compound  symmetry  case  method  remark  result
NbN  Fm-3m  sheared along [1-10] on (111), cell otherwise free to relax  DFT-PBEsol  the same calculation in r2SCAN missed its lab check; in r2SCAN the structure is unstable, or nearly so, even before it's strained; earlier instabilities weren't tested  ideal shear strength τ_max (first peak of true stress vs. strain) 14.3 GPa
InSb  F-43m  sheared along [11-2] on (111), cell otherwise free to relax  DFT-r2SCAN  this method missed its lab check  ideal shear strength τ_max (first peak of true stress vs. strain) 2.77 GPa; τ_ideal/G 0.155
WS2  P63/mmc  2H, (10-10)[-12-10] shear, all other stress components relaxed  rev-vdW-DF2  the same calculation in r2SCAN+rVV10 missed its lab check; in r2SCAN+rVV10 an instability sets in before the peak  ideal shear strength τ_max (first peak of true stress vs. strain) 12.3 GPa